Calculated properties

When Ta₁₅Se₂₈ [P321, #150] is calculated with r2SCAN+rVV10, the mass per unit volume is 8.57 g/cm3, the energy of cohesion is 5.58 eV/atom and the density of states at the Fermi energy is 0.38 per eV per atom. When Ga7TcSi8O28 [P1] is calculated with r2SCAN, the mass per unit volume is 4.28 g/cm3 and the energy of cohesion is 5.74 eV/atom.